{"formula": "monoclinic ZrO2", "sg": "P21/c", "case": "Ti on Zr's site next to a vacancy of O, charge 0, spin 1, on the O site with 3 Zr at a mean 2.09 Å, about C1 symmetry", "xc": "PBEsol on HSE06 geometries", "spin population summed over all O atoms [electrons]": 0.38, "spin population summed over all Ti atoms [electrons]": 1.15, "spin population summed over all Zr atoms [electrons]": 0.47}